{"compound": "Ca3V2O8", "space_group": "C2/m", "method": "r2SCAN meta-GGA", "formation energy per atom [eV/atom]": -3.11, "experimental value": "Ca3V2O8 (R3c): formation enthalpy -3782.5 kJ/mol (298 K)"}
{"compound": "Hf₂ZrPt₃Al₃", "space_group": "Amm2", "method": "PET-MAD-S 1.6 (machine-learned potential)", "remark": "doubtful: it relaxed to a cell whose proportions differ from the given one's by over 8%", "formation energy per atom [eV/atom]": -1.13}
{"compound": "cubic perovskite strontium titanate", "system": "carbon dopant on an oxygen site, 1 in 24", "method": "GGA-PBEsol", "net μ_spin per cell [μ_B]": 2, "maximum atom-resolved spin moment [μ_B]": 0.929}
{"compound": "MoPd₆Zn", "space_group": "P4/mmm", "system": "tungsten dopant on a molybdenum site, 1 in 4", "method": "HSE06 hybrid DFT", "mean density of states in a window of roughly ±0.4 eV centred on E_F [states/eV per atom]": 0.292}